## Sr₂As₃ [#52]
r2SCAN+rVV10 results
average Bader charge of Sr: 1.40 e
average Bader charge of As: -0.94 e

## LaPt3B [Imma]
DFT-r2SCAN results
average Bader charge of La: 1.74 e
average Bader charge of Pt: -0.66 e
average Bader charge of B: 0.24 e

## WRh9Ga2 [P4/mmm]
DFT-r2SCAN results
average Bader charge of W: 1.19 e
average Bader charge of Rh: -0.28 e
average Bader charge of Ga: 0.67 e

## TlCaAsCl₆ [#149]
r2SCAN+rVV10 results
average Bader charge of Tl: 0.79 e
average Bader charge of Ca: 1.59 e
average Bader charge of As: 1.37 e
average Bader charge of Cl: -0.63 e